DFT results

At the PBEsol level, the neutral germanium vacancy (V_Ge) (next to 4 Ge) in Ge5Si [Cm] (30-atom cell, Si-rich) shows a formation energy E_f of 2.62 eV.
At the r2SCAN+D3(BJ) level, a neutral H interstitial in GaAlO3 [R32] (40-atom cell, from the pure elements) shows a formation energy E_f of 4.08 eV.
According to PBEsol, the neutral silicon vacancy (V_Si) (site 2 of 2) in HfSi3O8 [C2/m] (24-atom cell, from the pure elements) has a formation energy E_f of 14.02 eV.
According to PET-MAD-S 1.6 (machine-learned potential), a neutral gold-on-lithium antisite defect (Au_Li) in AuLiZn2 [Fm-3m] (32-atom cell, from the pure elements) has a formation energy E_f of 0.60 eV.
At the optB86b-vdW level, the neutral oxygen interstitial (O_i) in L10 PdPt (32-atom cell, Pt-rich) (remark: doubtful: it includes the strain energy of another functional's geometry) shows a formation energy E_f of 1.13 eV.
According to PBE, the neutral sulfur vacancy (V_S) in Al2CS [R3m] (under -2% of biaxial strain in the (0001) plane (on the ordered crystal's own axes), 28-atom cell, from the pure elements) has a formation energy E_f of 2.82 eV.
At the PBE+D3(BJ) level, the neutral sulfur vacancy (V_S) in WSTe [P-6m2] (24-atom cell, from the pure elements) shows a formation energy E_f of 4.03 eV.
According to SevenNet-0 (machine-learned potential), the neutral zirconium vacancy (V_Zr) in Hf3Zr2N5 [R-3m] (30-atom cell, from the pure elements) has a formation energy E_f of 2.66 eV.